Computed values

Q: What does r²SCAN+rVV10 give for the reaction Pb (adatom) + Ge (top layer) → Pb (top layer) + Ge (adatom) (an adatom's exchange into the top layer) on clean Si(001)-(2×1) with a top layer of Ge (2.36 nm² cell)?
A: The zero-point vibrational contribution to the energy of reaction is 0.00 eV.

Q: What does detailed balance with unit sticking on optB88-vdW//rev-vdW-DF2 give for the AlH3 adsorbate on the Al/Co-terminated CoAl(110) facet (remark: the same calculation in rev-vdW-DF2 missed its lab check on binding energies)?
A: The log10 of the desorption rate constant in s⁻¹ at 200 °C is -20.0, the log10 of the desorption rate constant in s⁻¹ at 300 °C is -13.8 and the log10 of the desorption rate constant in s⁻¹ at 400 °C is -9.5.

Q: What does ωB97M-V//r²SCAN+rVV10 give for the reaction CF3C2H4SH → C3H4F3S* + H* (by S-H scission) on a-Al2O3 with a surface OH coverage of 7.2 per nm² (1.11 nm² cell) (remark: r2SCAN+rVV10 missed its lab check on barriers; a lower path may exist; one patch of a glass that a learned potential made; the slab has a lower form)?
A: The activation barrier from the adsorbed state is 1.06 eV and the transition-state level, with the zero of energy at the separated reactants is 0.04 eV.

Q: What does ωB97M-V/SMD//B3LYP-D4 give for Si–O bond cleavage in Si(OSiH3)(OH)2-OSiH3 (a cluster model of SiO2) by H3PO4 in aqueous solution (3 further explicit waters, etchant at 1 mol/L, associative path) (remark: this method missed its lab check)?
A: The electronic complexation energy (reactant complex minus separated reactants) is -54.2 kJ/mol, the electronic energy of the first transition structure (Si–O formation accompanied by H transfer) measured from the reactants at infinite separation is -23.3 kJ/mol, the electronic energy of the first intermediate (adduct) relative to the separated reactants is -28.7 kJ/mol, the ΔE(TS2, H transfer) relative to separated reactants is -7.1 kJ/mol, the E_el(INT2, adduct) − E_el(separated reactants) is -13.0 kJ/mol and the electronic energy ΔE of the third TS (rupture of the Si–O bond) measured from the isolated reactants is -9.6 kJ/mol.

Task: estimate the RPBE ΔSCF on r²SCAN+rVV10 geometries result for a surface Ru atom (bonded to 9 Ru, and to Cl of the adsorbate; 1.2 Å below the adsorbate-free surface's top heavy atom; one of 2 alike) beside intact adsorbed MoCl5 on (2×2)-O/Ru(0001) (0.25 ML, hcp hollow) (coverage 0.99 per nm²) (remark: its lab check passed, but had no case like this; at best metastable, as a reacted form is lower).
Answer: Ru 3d5/2 core-electron binding energy (CEBE) from E_F on a scale anchored to one measured line 279.70 eV and XPS chemical shift of Ru 3d5/2 from the substrate component -0.29 eV

Q: What does ωB97M-V//ωB97X-D3(BJ) give for the gas-phase dissociative electron attachment e⁻ + InMe2(NEtMe) → InMe(NEtMe)⁻ + CH3 (remark: not checked against measurements)?
A: The reaction threshold energy from thermochemistry at 0 K is 1.15 eV.

Q: What does r²SCAN+rVV10 give for zincblende GaN with 4.17% Y cation substitution (stress-free, one quasi-random Ga46Y2N48 cell) (remark: not checked against measurements)?
A: The energy relative to the wurtzite-type (B4) structure is 20.3 meV per formula unit.

Task: estimate the r²SCAN ΔSCF on r²SCAN+rVV10 geometries result for a surface Ru atom (bonded to 6 Al and 4 Ru, and to O of the adsorbate; level with the adsorbate-free surface's top heavy atom; one of 4 alike) beside reacted H2O2 (split into 2 × OH (on Al and Ru)) on bare RuAl(110) surface (coverage 1.00 per nm²) (remark: its lab check passed, but had no case like this; other products may be lower).
Answer: XPS chemical shift of Ru 3d5/2 from the substrate component -0.01 eV, Ru 3d5/2 initial-state shift vs. the substrate line 0.11 eV and final-state relaxation term in BE(Ru 3d5/2) − BE(substrate Ru 3d5/2) -0.12 eV

Task: estimate the r²SCAN+rVV10 result for polar o-ZrO2 with 6.25% of the cations replaced by Ti ((111) film at +3% biaxial strain, one quasi-random Zr30Ti2O64 cell) (remark: the polar phase is strongly distorted).
Answer: volume/cation 34.76 Å^3, average anion off-centering along the polar direction, relative to the fluorite sites 0.198 Å and mean biaxial stress (tension positive) 6.1 GPa

Task: estimate the LAK on r²SCAN geometries result for an In atom (bonded to 5 O and 1 H; to 5 O without the defect; 2.14 Å from the defect) at an O vacancy holding one H (charge -1; as H on metal; the missing O was bonded to 1 In and 2 Zn; nearest metals Zn at 1.6 Å, Zn at 1.9 Å, In at 2.0 Å, Zn at 3.0 Å and Zn at 3.1 Å) in non-crystalline In–Ga–Zn oxide with [In]:[Ga]:[Zn] = 1:1:2 (remark: such values missed their lab check, which had only other elements; a learned potential made the glass; it may ionize in a larger cell; metals trap two of the electrons, and in HSE06 such forms are almost never as stable as charge +1; the sign means little, as η is near 1).
Answer: ¹¹⁵In nuclear quadrupole coupling constant (C_Q) 250 MHz

Q: What does harmonic transition-state theory on optB88-vdW//rev-vdW-DF2 give for the surface reaction H2O* + Br* ⟶ HBr* + OH* on the Mo(321) slab (remark: the same calculation in rev-vdW-DF2 missed its lab check on barriers)?
A: The log10(k_f/s⁻¹) at 200 °C, per site at unit coverages is 1.2, the log10(k_f/s⁻¹) at 300 °C, per site at unit coverages is 3.1, the log10(k_f/s⁻¹) at 400 °C, per site at unit coverages is 4.4 and the log10 of the site-normalized backward rate constant in s⁻¹ at unit coverages, 300 °C is 11.1.

Task: estimate the ωB97M-V//ωB97X-D3(BJ) result for Bi(OH)⁺ → Bi⁺ + OH (gas phase) (remark: not checked against measurements; an atom's spin-orbit lowering may be too small).
Answer: dissociation energy (T = 0 K) 2.20 eV

Q: What does r²SCAN+rVV10 give for the rutile phase of TiO2 ((100) film strained 25% of the way to the lattice of RuO2, space group Pnnm, the ideal rutile cell's axes) (remark: not checked against measurements; functionals disagree on whether it's polar; its symmetry isn't settled; undoped rutile TiO2 comes out much too soft)?
A: The ionic polarization calculated from formal charges is 0.0 μC cm⁻².

Q: What does rev-vdW-DF2 give for SiClN(CH3)2 adsorbed on Si-terminated MnP-type RhSi(011) (axes b < a < c)?
A: The minimum bond length from adsorbed-species nitrogen to surface silicon is 1.97 Å, the minimum bond length from adsorbed-species silicon to surface rhodium is 2.32 Å, the shortest Si-Si bond length at the adsorbate/surface interface is 2.82 Å, the C–N bond distance in the adsorbate is 1.49 Å, the N–Si bond distance in the adsorbate is 1.92 Å and the Si–Cl bond distance in the adsorbate is 2.10 Å.

Task: estimate the r²SCAN+rVV10 result for one Ar atom in amorphous HfSiO4 (at one cell's bottleneck, in a ring of 3 Hf, 4 Si and 7 O atoms, centred 1.53 Å from the nearest atom of the undisturbed glass, closest contact Ar to O 2.58 Å) (remark: a learned potential made the glass).
Answer: length of the diffusive jump over the energy barrier 4.6 Å, maximum net displacement of a glass atom in the jump over the barrier 0.6 Å, energy barrier for that single jump from its higher-energy side at coarser settings 1.56 eV and single-jump E_a from the more stable side (coarser settings) 2.21 eV

Task: estimate the ωB97M-V//PBE0-D3(BJ) result for the gas-phase reaction Al(CH3CH(CH2)CH3)2(acac) → Al(CH3C(O)CHC(CH2)O)(CH3CH(CH2)CH3) + CH3CH(CH3)CH3 (acac: acetylacetonate) (remark: not checked against measurements).
Answer: enthalpy of reaction at 298 K 95.2 kJ/mol

Task: estimate the ωB97X-D3(BJ) result for gaseous AlHMe2⁺ (doublet, cation of: hydridodimethylaluminium (DMAH)).
Answer: lowest integrated Hirshfeld spin density on a single CH3 ligand 0.09 and max Hirshfeld ρ_spin on one CH₃ ligand 0.73

Task: estimate the PBEsol (partly with r²SCAN force constants) + T-matrix and Boltzmann transport result for Ni on Si's site in 4H-SiC (space group P63mc) (4H polytype, hexagonal (h) Si site, charge -1, 3 unpaired electrons, no free-carrier scattering, 1e20 defects/cm³, averaged over directions) (remark: the same calculation in r2SCAN missed its lab check on dopants that give free carriers; the defect's scattering is probably a little low; leaves out scattering by the defect's spin or reorientation; from a small supercell, whose images affect the defect strongly).
Answer: κ_L (300 K, boundary MFP 20 nm) 24.4 W/m·K, κ_L (300 K, boundary MFP 100 nm) 51.6 W/m·K and κ_L (300 K, boundary MFP 1000 nm) 97.5 W/m·K

Task: estimate the CCSD(T)//PBE0-D3(BJ) result for the gas-phase reaction RuO3 → RuO + O2 (remark: not checked against measurements; a large T1 diagnostic; spin-orbit coupling is treated only roughly; the program warned about an electronic state).
Answer: enthalpy of reaction at 298 K 492.6 kJ/mol

Q: What does HSE06 give for a •C≡Si3 center with H added close to the SiO2/4H-SiC{0001} interface of model 3 (0.9 Å into the 4H-SiC from interface 2, the C face, (000-1), of 4H-SiC against SiO2) (remark: one site in one model; a lower structure may be missing; this method missed its lab check)?
A: The passivation reaction energy E_r w.r.t. H2 molecules, with the Fermi energy at the centre of the 4H-SiC band gap (negative values exothermic) is -2.22 eV.

Task: estimate the r²SCAN+rVV10 result for wurtzite GaN with 25% Sc on the cation sublattice ((0001) film at -2% biaxial strain, one quasi-random Ga36Sc12N48 cell).
Answer: Bader charge of Ga (average) 1.65 e, Bader charge of Sc (average) 1.88 e and Bader charge of N (average) -1.71 e

Q: What does r²SCAN with semicore states give for an O atom (bonded to 2 In, 1 Ga and 1 Zn at 1.92 to 2.21 Å) in non-crystalline In–Ga–Zn oxide with [In]:[Ga]:[Zn] = 3:1:1 (defect-free, quenched sample 2) (remark: such values missed their lab check; a learned potential made the glass)?
A: The ¹⁷O quadrupolar coupling constant C_Q is -2.30 MHz.

Task: estimate the r2SCAN result for Y_{B} in Al7BN8 (space group No. 8) (an ordered alloy) (remark: may be far off, from a poor partition).
Answer: Bader charge of the Y atom in charge state 0 2.00 e

Task: estimate the r2SCAN result for an extra Ba atom in fluorosilicate glass (SiOF) with 7% F (charge +2, mean over cells) (remark: the glass is a bond-switching model).
Answer: Bader charge of Ba in the initial-state minimum before the hop 1.79 e, total magnetic moment in the initial state of migration 0 μB, NN distance of Ba (initial state, IS, of the migration path) 2.71 Å and E_strain of the glass (initial state of migration) 0.96 eV

Q: What does B3LYP-D4/C-PCM give for the intermediate in the aqueous cleavage of the Si-N bond of SiH-NH at a corner of the cage Si4(NH)6, whose other corners bear H (a cluster model of silicon nitride) by HF2⁻ (3 further explicit waters, etchant at 1 mol/L, associative path; at this point: adduct)?
A: The Si–N_LG distance (LG: leaving group) is 2.170 Å, the length of the new Si-F bond is 1.713 Å and the angle θ between the newly formed bond and the bond to the leaving group (LG) is 171 deg.

Q: What does HSE06 on r²SCAN geometries give for an O atom (bonded to 2 In and 1 Ga; to 3 In and 1 Ga without the defect; 2.60 Å from the defect) at an O vacancy holding one H (charge +1; as H on metal; the missing O was bonded to 2 In and 1 Ga; nearest metals Ga at 1.8 Å, In at 2.6 Å, In at 2.6 Å, Ga at 2.9 Å and In at 3.6 Å) in amorphous InGaO_x (In/Ga = 3/1) (remark: such values missed their lab check; a learned potential made the glass)?
A: The ¹⁷O quadrupolar coupling constant C_Q is 4.36 MHz.

Task: estimate the one-shot HSE06 on r²SCAN+rVV10 orbitals and geometries result for a t-ZrO2 (110) slab in vacuum (P42/nmc, 8 cation layers) (indexed on a 3.6 × 3.6 × 5.2 Å cell, with 2 H2O taken up on each face per 26 Å² cell) (remark: not checked against measurements; sensitive to the arrangement of H).
Answer: ionization energy shift with respect to the bare film (referenced to the bulk band edge, average of both faces) -2.05 eV

Q: What does transition-state theory on optB88-vdW//r²SCAN+rVV10 (no better than guessing on published processes) give for the initial uptake of tetrakis(tert-butoxo)hafnium after the inhibitor 3-hexyne (100 Pa; a full layer wherever it stays) on bare Cu(111) against amorphous Si3N4 having 4.3 NH2 and 4.3 NH sites per nm² (precursor at 10 Pa) (remark: r2SCAN+rVV10 missed its lab check on sticking probabilities; first steps on ideal surfaces, not a film's selectivity; one patch of a glass that a learned potential made; the limits are for a further step that takes 1 s or no time; the slab has a lower form; this approach missed its lab check on selectivity; uptake on Cu(111) is rough)?
A: The lower limit of log10 of the uptake-rate ratio Cu(111)/Si3N4 at 250 °C is -3.7, the lower limit of log10 of the uptake-rate ratio Cu(111)/Si3N4 at 350 °C is -4.7, the upper bound on log10 of the uptake-rate ratio, Cu(111) to Si3N4, at 250 °C is -0.7 and the upper bound on log10 of the uptake-rate ratio, Cu(111) to Si3N4, at 350 °C is -0.3.

Task: estimate the LDA on r²SCAN+rVV10 geometries result for a freestanding (101)-oriented HfO2 thin film 8 cation layers thick, cut from the ferroelectric orthorhombic Pca2_1 phase (polar axis c, at -1.5% biaxial strain, with 1 × (OH⁻ added on the positive face and H⁺ added on the negative face) per 35 Å² cell) (remark: not checked against measurements; rough, as the bare film leaves this phase).
Answer: ΔE_rxn per pair of charges added to the faces (clean-slab reference, H2O consumed, exothermic if negative) -4.162 eV

Task: estimate the HSE06 result for oxygen atom at a regular site near the amorphous Al2O3/amorphous InGaZn4O7 interface (6.7 Å into the amorphous InGaZn4O7 from interface 2, total charge +1, reaction: O-H → H on another O, sought towards the channel's middle) (remark: one path at one site in one model; not checked against measurements).
Answer: ΔE‡ (forward) 0.80 eV

Q: What does rev-vdW-DF2 give for SO2(ads) on clean Ir(111) (coverage 0.98 per nm², intact)?
A: The min. d(S–Ir), adsorbate S to surface Ir is 2.29 Å.

Q: What does r²SCAN+rVV10 give for BaSnO3 with the perovskite structure ((001) film at -3% biaxial strain, space group I4/mcm) (remark: not checked against measurements)?
A: The O weight at the valence band maximum (VBM) is 0.98, the CBM Sn fraction is 0.64 and the CBM O fraction is 0.36.